{"formula": "clean (110) surface of tungsten", "case": "Cl atom (bonded to Ti, and to W of the surface; one of 4 alike) of intact adsorbed TiCl4, at a coverage of 0.88/nm²", "xc": "PBEsol ΔSCF on r2SCAN+rVV10 geometries", "remark": "not checked against measurements; at best metastable, as a reacted form is lower", "BE(Cl 2p3/2) + Φ(adsorbate-free surface) − BE(Cl 2p3/2, Cl bonded to Ti in TiCl4 gas) [eV]": -2.25}
{"formula": "tetragonal Nb4N3 (niobium nitride)", "sg": "I4/mmm", "case": "K dissolved, Δμi ≤ 0 and vacancy E_f ≥ 0 as the only bounds on the rich limits, no limits from other compounds", "xc": "RPBE on r2SCAN geometries", "remark": "the same calculation in r2SCAN missed its lab check; this route is in doubt", "equilibrium Ea for Nb-vacancy-assisted diffusion from the ground-state site, Nb-rich [eV]": 4.64, "Q (V_Nb mechanism, equilibrium, N-rich, from the most stable site) [eV]": 3.26}